Simulation summary

At the PBE+D3(BJ) level, S₂Se₂TaW in P3m1, No. 156 shows a lattice constant a of 3.289 Å and a lattice constant c of 12.38 Å.
At the GGA-PBE level, a neutral vacant nitrogen site (site 3 of 4) in Ge₂N₄Si in P2₁/m, No. 11 (supercell of 28 atoms) shows a computed widest gap near the Fermi level of 0.718 eV and a computed gap between filled and empty levels of 0.000 eV.
According to GGA-PBE, a germanium dopant on a silicon site in nickel silicide NiSi₂ in Fm3̄m, No. 225 (sublattice concentration 1/16) has a density of states within about 0.4 eV of the Fermi level of 0.295 states/eV per atom.
According to r²SCAN, a (0001)-oriented surface of potassium phosphide K₃P in P6₃/mmc, No. 194 (thickness t = 10.1 Å) (remark: doubtful: it includes the strain energy of another functional's geometry) has a surface energy of 0.2 J/m2.
According to r²SCAN, the (100) surface of ZrO2 in P42/nmc (7.2 Å film) (remark: doubtful: it includes the strain energy of another functional's geometry) has a surface energy of 1.2 J/m2. In the lab, ZrO2 (tetragonal, P42/nmc) shows a mean surface energy of 0.9 J/m² (powder, nanostructure, surface enthalpy, nanocrystalline, area from XRD crystallite size, oxide melt solution calorimetry).
At the MACE-MPA-0 (machine-learned potential) level, Ti2Mo5 in C2/m shows a formation energy of -0.1 eV/atom.
At the rev-vdW-DF2 level, L10 NiPt in P4/mmm shows a magnetic moment of 0.5 μB/atom. Experimentally, NiPt (disordered, Fm-3m) has a saturation moment per atom of 0.25 μB (disordered, vibrating sample magnetometer).
According to GGA-PBE, the vanadium nickel silicide VNiSi in F4̄3m, No. 216 has a formation energy of -0.3 eV/atom.
According to MACE-MPA-0 (machine-learned potential), C₁₀Si₈SnTa in Pm, No. 6 has a volume of 11 Å³/atom.
According to GGA-PBE, the (11-20) surface of AgHF2 in R-3m (7.4 Å film) has an ionization potential of 6.0 eV.
According to PET-OMat-S (machine-learned potential), the Co-Ni compound CoNi₄ in C2/m, No. 12 has a bulk modulus of 198 GPa.
According to GGA-PBE, a (112̄0)-oriented surface of CGe₂Si₃ in P3m1, No. 156 (thickness t = 3.6 Å) has an ionization potential of 4.8 eV.